Calculated properties

With revTPSS, we obtain for WFe5Al2 (No. 166) a ΔEf of -0.20 eV/atom.

With r2SCAN, we obtain for Mn2Al2HfON4 (No. 166) a ΔEf of -1.40 eV/atom.